monoclinic InRh4As3(011) surface (space group Pm, no. 6) / r2SCAN meta-GGA / E_surf: 1.19 J m-2
hexagonal Ru19Y5P12 (space group P-62m, no. 189) / r2SCAN meta-GGA / formation energy from the elements: -0.94 eV atom⁻¹
tetragonal Cr2BaAs2(103) surface (space group I4/mmm, no. 139) / r2SCAN meta-GGA / work function φ: 3.55 eV
tetragonal In2BeTe4(103) surface (space group I-4, no. 82) / r2SCAN+rVV10 / E_surf: 0.54 J m-2
rhombohedral In2Cd3Se6 (space group R3, no. 146) / HSE06 hybrid DFT / calculated minimum vertical gap between the valence and conduction bands: 1.67 eV
orthorhombic ScSeS(201) surface (space group Pnma, no. 62) / r2SCAN+rVV10 / E_surf: 0.60 J m-2
cubic Ga3Co4Ge (space group Im-3m, no. 229), double counting: fixed, bands: pbesol, kelvin: 600 / PBEsol+DMFT at 600 K with a fixed double counting, paramagnetic / PM-state E_gap (DMFT): 0.0 eV / correlation-induced mass enhancement calculated with DMFT: 1.65 / DMFT electronic specific heat coefficient per formula unit: 46.7 mJ/(mol K²) / largest persistent on-site moment along one axis in the paramagnetic DMFT solution: 0.31 Bohr magnetons / largest DMFT instantaneous on-site magnetic moment (z component): 1.38 Bohr magnetons
monoclinic Mn3VP4 (space group Pm, no. 6) / r2SCAN meta-GGA / average volume per atom: 13.3 Å3/atom